* TlIn₇P₈ (No. 216), (100) surface plane: r2SCAN+rVV10 E_surf 1.04 J m⁻²
* Hf₇N (No. 194), (101̄0) surface plane: DFT (r2SCAN) WF 3.83 eV
* Sr₁₆AgAu₂₈ (No. 10): r2SCAN+rVV10 modulus of rigidity 21 GPa, Young's modulus 56 GPa
* CsTa₂WTe₂S₄ (No. 38): DFT (r2SCAN) density 6.31 g/cc, energy above the lowest-energy combination of other phases 23 meV atom⁻¹, atomization energy per atom 5.11 eV/atom, DOS at EF 0.33 per eV per atom
* La₂BeGeO₆ (No. 148), (101̄1) surface plane: DFT (r2SCAN) E_surf 1.06 J m⁻²
* Sr₂MgCdAs₂Se (No. 160): DFT (r2SCAN) modulus of rigidity 34 GPa, Young's modulus 84 GPa
* Al2SnS4 (Cccm): r2SCAN+rVV10 enthalpy of formation -1.02 eV/atom
* Hf3Pt (Pm-3n): DFT (r2SCAN) modulus of rigidity 40 GPa, Young's modulus 110 GPa
* Ca₃AlN₃ (No. 14): r2SCAN+rVV10 atomic volume 14.4 Å³/atom
* Hf₈C₄N₃ (No. 12): r2SCAN+rVV10 atomic volume 12.8 Å³/atom
* Ba₃Ta₄O₁₂ (No. 229), (211) surface plane: DFT (r2SCAN) E_surf 1.39 J m⁻²
* BiTaO₅ (No. 2): DFT (r2SCAN) density 8.79 g/cc, energy above the lowest-energy combination of other phases 175 meV atom⁻¹, atomization energy per atom 5.40 eV/atom
* LaWB4 (Cmmm), (130) surface: r2SCAN+rVV10 WF 3.86 eV
* ZrPtSi (F-43m), (331) surface: DFT (r2SCAN) (remark: may be polar) E_surf 2.14 J m⁻²
* BeAl₂SnN₄ (No. 7): DFT (r2SCAN) enthalpy of formation -1.03 eV/atom
* KHfO(AsO₄) (No. 33): DFT (r2SCAN) enthalpy of formation -2.51 eV/atom